Simulation summary

r2SCAN+SOC gives La2Pd4Zn3Hg (C222) (remark: doubtful: it includes the strain energy of another functional's geometry) an energy of mixing from LaPd2Zn2 and LaPd2Hg2 in the I4/mmm structure of 3.398 meV/atom.